First-principles data

crystal; system; theory; remark; ε_⊥(0) relative to c at fixed strain; static dielectric constant parallel to c at constant strain, ε_∥^S
(Li, Ta)-codoped w-GaN with Li on 4.17% and Ta on 4.17% of cation sites; fully relaxed, single Ga44Li2Ta2N48 SQS; r2SCAN meta-GGA; not checked against measurements; 10.07; 11.46
(Zn, Ge)-codoped w-GaN with Zn on 12.5% and Ge on 12.5% of cation sites; fully relaxed, single Ga36Zn6Ge6N48 SQS; HSE06 hybrid DFT; not checked against measurements; 9.70; 10.78
(Ca, Si)-codoped w-GaN with Ca on 16.7% and Si on 16.7% of cation sites; (0001) epitaxial film, 0% biaxial strain, alloy modeled by one Ga32Ca8Si8N48 SQS; DFT (PBEsol); not checked against measurements; 11.31; 12.59
(Sr, Sn)-codoped w-GaN with Sr on 8.33% and Sn on 8.33% of cation sites; fully relaxed, single Ga40Sr4Sn4N48 SQS; r2SCAN meta-GGA; not checked against measurements; 10.76; 12.06